[Boltzmann transport with scattering in proportion to the density of states (r²SCAN's bands fitted to HSE06's, with spin-orbit coupling)] Sr₃Bi₂O in Pbam, No. 55, temperature: 300, bands: hse06, doping: 20: S (n-type, 10²⁰ cm⁻³, 300 K, τ ∝ 1/DOS) = -135 μV/K, thermoelectric power for 10²⁰ holes/cm³ at room temperature in the DOS scattering model = 10 μV/K
[Boltzmann transport with scattering in proportion to the density of states (r²SCAN's bands fitted to HSE06's, with spin-orbit coupling)] AuBr in F4̄3m, No. 216: S (n-type, 10²⁰ cm⁻³, 300 K, τ ∝ 1/DOS) = -3 μV/K, thermoelectric power for 10²⁰ holes/cm³ at room temperature in the DOS scattering model = 126 μV/K
[Boltzmann transport with scattering in proportion to the density of states (r²SCAN's bands fitted to HSE06's, with spin-orbit coupling)] HfMoTe₂Se₂ in P3̄m1, No. 164, temperature: 300, bands: hse06, doping: 20: S (n-type, 10²⁰ cm⁻³, 300 K, τ ∝ 1/DOS) = -107 μV/K, thermoelectric power for 10²⁰ holes/cm³ at room temperature in the DOS scattering model = 78 μV/K